Simulation summary

- BaSrBiF (space group P4/nmm): LDA θ_D^el 165.1 K
- ScCa2BiO6 (space group R3): PBEsol θ_D^el 490.3 K
- Hf2WIn (space group P4/mmm): r²SCAN θ_D^el 273.0 K
- CuPd3Ni4 (space group R-3m): MACE-MPA-0 (machine-learned potential) θ_D^el 385.0 K
- V5Al (space group Cmmm): PBEsol θ_D^el 468.2 K
- Mg3CdZn4Te8 (space group P3m1): PBEsol θ_D^el 193.1 K
- HfTiNbSn (space group P4mm): PBEsol θ_D^el 296.8 K
- LiIrTe2 (space group R-3m): PBEsol θ_D^el 191.8 K
- CsLi2As (space group Pmmn): PBEsol θ_D^el 204.2 K
- PdCuS2 (space group Pmna): PBEsol θ_D^el 201.8 K
- KAgZn3S2O2 (space group Cm): SevenNet-0 (machine-learned potential) θ_D^el 240.7 K
- CsRb2Br3 (space group P-3m1): LDA θ_D^el 137.6 K
- Ti3Pt3Pb2Si (space group P3m1): PBEsol θ_D^el 272.5 K
- MgSc2SnN4 (space group I-42m): HSE12s θ_D^el 500.3 K
- TaNb5C6 (space group P-6): PET-OMAD-S (machine-learned potential) θ_D^el 544.8 K
- K4H2O2BrCl (space group Pm): PBEsol θ_D^el 203.7 K